Computed values

Formula & Symmetry & Theory & Result \\
\hline
CaIrBi$_2$ & P4/nmm & r2SCAN+rVV10 & electron occupation of the 5d subshell per iridium atom 8.2; centroid of the occupied Ir 5d PDOS (E$_F$ = 0) -2.83 eV; electron occupation of the 6s subshell per bismuth atom 1.8; centroid of the occupied Bi 6s PDOS (E$_F$ = 0) -11.29 eV; electron occupation of the 6p subshell per bismuth atom 3.6; centroid of the occupied Bi 6p PDOS (E$_F$ = 0) -3.20 eV \\
GdSbTe$_3$ & R3m & r2SCAN+rVV10 & distance to the convex hull 36 meV atom⁻¹; cohesive energy (E$_{coh}$) 3.77 eV atom⁻¹; ρ 6.52 g cm⁻³; heat of formation with spin-orbit effects included -0.845 eV atom⁻¹ \\
OsOF$_3$ & P2$_1$2$_1$2$_1$ & r2SCAN meta-GGA & magnetization M 0.00 μB/atom \\
Ca$_3$In$_2$Ga$_3$ & Cmcm & r2SCAN meta-GGA & d$_{NN}$(Ga–Ga) 2.56 Å; minimum In–Ga interatomic distance 2.76 Å; minimum Ca–Ga interatomic distance 3.20 Å \\
LiVO(PO$_4$)·2H$_2$O & Cmce & r2SCAN+U & ⟨μ$_{spin}$(V)⟩ including induced moments 1 μB \\
ordered TiGe$_{0.5}$Si$_{0.5}$ & P2$_1$/m & r2SCAN meta-GGA & electron occupation of the 3d subshell per titanium atom 3.1; centroid of the occupied Ti 3d PDOS (E$_F$ = 0) -1.96 eV; electron occupation of the 4s subshell per germanium atom 1.3; centroid of the occupied Ge 4s PDOS (E$_F$ = 0) -9.52 eV; electron occupation of the 4p subshell per germanium atom 3.0; centroid of the occupied Ge 4p PDOS (E$_F$ = 0) -3.81 eV \\
CaCu5-type YFe$_5$ & P6/mmm & r2SCAN meta-GGA & ⟨q$_{Bader}$⟩(Y) 1.67 e; ⟨q$_{Bader}$⟩(Fe) -0.33 e \\
AuFeNNi₂ & P4/mmm & HSE06 hybrid DFT & calculated VBM–CBM gap 0.00 eV \\
LiCeSbO & P4/nmm & r2SCAN meta-GGA & Fermi-level density of states g(E$_F$) in the presence of SOC 0.59 per eV per atom \\
BaAgAu$_2$Zn & I$\bar{4}$m2 & r2SCAN meta-GGA & worst-axis ρ$_{0λ}$ 15.7 ×10⁻¹⁶ Ω m² \\
In$_3$Te$_2$Se & I4/mmm & r2SCAN+rVV10 & unscreened Drude plasma energy 6.13 eV; smallest principal value of unscreened ħω_p 5.98 eV; lowest plasmon frequency 1.72 eV; above-plasmon transparency window width 0.06 eV; solar absorptance at zero transmittance 39 %; visible light transmittance of a 10 nm film 44 % \\
Hf$_{12}$In$_3$Bi & P4/mmm & r2SCAN meta-GGA & formation energy from the elements -0.15 eV atom⁻¹ \\
ZrCu$_7$Al$_5$ & Imm2 & r2SCAN meta-GGA & atomic volume 13.6 Å3/atom \\
SrCu$_3$Ag$_2$ & P6/mmm & r2SCAN meta-GGA & small-sphere absorption in water over the 400–700 nm range 32 μm²/μm³; small-sphere absorption in water over the 700–1350 nm range 3.3 μm²/μm³ \\
Fe3InSn2 & P6/mmm & r2SCAN meta-GGA & d$_{NN}$(Fe–Fe) 2.66 Å; minimum Fe–In interatomic distance 2.66 Å; minimum Fe–Sn interatomic distance 2.70 Å \\
Bi$_2$OS$_2$ & C2/m & r2SCAN+rVV10 & second-order elastic constant C$_{44}$ 41.2 GPa; second-order elastic constant C$_{55}$ 11.6 GPa; second-order elastic constant C$_{66}$ 8.6 GPa; second-order elastic constant C$_{15}$ -2.2 GPa; second-order elastic constant C$_{25}$ -16.2 GPa; second-order elastic constant C$_{35}$ -5.7 GPa \\